{"formula": "CaHgAs", "sg": "C2/m", "xc": "HSE", "cell volume per atom [Å^3/atom]": 25.8}
{"formula": "Zn₂PdLaSi (100)", "sg": "Imm2, orthorhombic", "case": "8.5 Å film", "xc": "r²SCAN", "avg. NN distance r_NN [Å]": 2.561, "slab thickness between the outermost nuclei [Å]": 6.521, "smallest interatomic separation [Å]": 2.348}
{"formula": "CuPdHf", "sg": "P4/mmm, tetragonal", "xc": "MACE-MPA-0 (machine-learned potential)", "cell volume per atom [Å^3/atom]": 16.3}
{"formula": "Ag₃PSe₄", "sg": "I4̄2m, tetragonal", "case": "point defect Pb(Ag) (site 1 of 2), 1 in 12", "xc": "HSE", "remark": "doubtful: it includes the strain energy of another functional's geometry", "substitution energy E_sub [eV]": 0.72}
{"formula": "Mo₂K₂O₇", "sg": "P1̄, triclinic", "case": "point defect S(O) (site 3 of 7), 1 in 28", "xc": "PBEsol+DMFT", "largest local d moment surviving at long times in the paramagnet [Bohr magnetons]": 0.000, "largest unscreened (instantaneous) d-shell local moment [Bohr magnetons]": 1.615}
{"formula": "Sn₄In₂NiSc₂ (100)", "sg": "Cmmm, orthorhombic", "case": "8.5 Å film", "xc": "GGA-PBEsol", "WF [eV]": 4.23}
{"formula": "TiSi2-type TiGe₂", "xc": "GGA-PBEsol", "electronic density of states near the Fermi level (within about 0.4 eV) [states/eV per atom]": 0.371}
{"formula": "CaLaCuGa", "sg": "F-43m", "xc": "PET-MAD-S 1.6 (machine-learned potential)", "lowest optical phonon frequency at Γ (imaginary shown as negative) [cm-1]": 37.87}